When the (11-20) surface of In3Ga2As2Sb3 in R3m (6.6 Å film) is calculated with SOGGA, the electron affinity χ is 4.47 eV.
When a substitutional antimony impurity at the selenium site (Sb_Se) in a sheet of ordered GaSe0.5S0.5 (1-in-8 replacement) is calculated with PBEsol, the electron affinity χ is 5.49 eV.
When trigonal Au2 K1 Te2 Tl1(11-20) surface in P-3m1 (film thickness 11.6 Å) is calculated with HSE06, the electron affinity χ is 3.43 eV.
We ran HISS on an isolated sheet of rhombohedral Ge2 P2 Sr1 in R-3m (1 layer thick) (remark: doubtful: this k-mesh is coarse for a metal) and found that its electron affinity χ is 3.76 eV.